{"compound": "GdNHBr", "space_group": "P63mc", "method": "r2SCAN+rVV10", "energy separation to the next valence band of the same spin [eV]": 0.00}